Calculated properties

transition-state theory on optB88-vdW//r2SCAN+rVV10 run on aminated (001) facet of monoclinic HfO2 with bridge sites occupied by NH2 at 3.8 groups/nm² and OH at 3.8 groups/nm², reaction Mo(CO)6 → Mo(CO)5* + CO, at a gas pressure of 10 Pa, in a 1.06 nm² simulation cell (remark: r2SCAN+rVV10 missed its lab check on sticking probabilities; the slab has a lower form) finished: Arrhenius activation energy of the reaction from the adsorbed state (250 °C) = 1.28 eV, log10 of the rate constant of the reaction from the adsorbed state in s⁻¹ (250 °C) = 0.6, log10 of the reverse rate constant in s⁻¹ (250 °C) = 8.6, log10 of the reaction probability per collision (250 °C) = -11.0